Calculated properties

Calculations on a two-dimensional crystal of In3Se4 with SCAN+rVV10 (remark: doubtful) yield a work function Φ of 5.16 eV.
With DFT (PBEsol), we obtain for Rb6TeSe5 in P31m (remark: doubtful) a hole effective mass m_h* harmonically averaged over directions of 1.473 m_0.
Calculations on a two-dimensional crystal of Sn2S3 in P21/m (1L) with PET-OMat-S (machine-learned potential) (remark: doubtful: it includes the strain energy of another functional's geometry) yield an E_f of -0.34 eV per atom.
With DFT (r2SCAN), we obtain for a neutral Al vacancy (site 2 of 4) in In2Al4P5Sb in Cm (36-atom cell, from the pure elements) a formation energy of 4.48 eV.
Calculations on Ca5H5BrCl9 in P1 (close pair) with DFT (LDA) yield a computed widest band gap in the vicinity of the Fermi level of 5.307 eV and a computed gap between the highest occupied and lowest unoccupied levels of 5.307 eV.
Calculations on SrW2O6 in C2/m with DFT (r2SCAN) yield a mean atomic volume of 14.0 Å³ per atom.
With vdW-DF-cx, we obtain for the CsSnSbBr6 (11-20) surface in P312 (11.2 Å thick film) (remark: doubtful: it includes the strain energy of another functional's geometry) a surface energy γ of 0.15 J/m2.
With PET-MAD-S 1.6+D3(BJ) (machine-learned potential), we obtain for HfZrSe4 in P2/m a mean atomic volume of 25.6 Å³ per atom.
Calculations on the (101) surface of PbSnSe2 in P4/nmm (8.0 Å film) with DFT (r2SCAN) yield a computed smallest valence-to-conduction band gap at the same k-point of 1.043 eV.
With PBEsol+DMFT, we obtain for the LaRuSbO6 (11-20) surface in P312 (5.3 Å thick film) a largest persistent d-electron local moment in the paramagnet of 1.311 μB and a max. instantaneous d moment of 1.967 μB.
Calculations on Hf replacing La in LaPdZn in P31m (1 out of 9) with hybrid DFT (HSE06) yield a substitutional energy of 1.06 eV.
Calculations on Al6C3N2 in R-3m with DFT (r2SCAN) yield a computed gap between the highest occupied and lowest unoccupied levels of 0.000 eV.